At the r²SCAN level, the (110) face of tetragonal Ag2ZrF6 (P42/mnm) (top layer F, then 2 F) shows a surface energy γ of 0.23 J/m².

At the r²SCAN level, the (100) surface of ZrFeSi (Pnma) (ending in Zr over Fe) shows a surface energy γ of 2.94 J/m².

According to r²SCAN, the (0001) face of hexagonal Zr5AgSb3 (P63/mcm) (top layer half a layer of Zr2Ag, then Zr3Sb3) has a surface energy γ of 1.41 J/m².

According to r²SCAN, the (100) surface of URuSb2 (P4/nmm) (ending in URuSb2 over URuSb2) has a surface energy γ of 1.11 J/m².

According to r²SCAN+U, the (001) face of orthorhombic MnAlF5 (Cmcm) (top layer half a layer of AlF, then 2 F) has a surface energy γ of 0.83 J/m².

According to r²SCAN, the (100) face of orthorhombic RbCuUS3 (Cmcm) (top layer RbCuUS3, then RbCuUS3) has a surface energy γ of 0.70 J/m².

According to r²SCAN+rVV10, the (0001) face of trigonal Sb2S (P-3m1) (top layer Sb, then Sb and S) has a surface energy γ of 0.24 J/m².

At the r²SCAN level, the (001) face of litidionite (KNaCuSi4O10) (top layer 2 O, then NaCu) shows a surface energy γ of 0.76 J/m².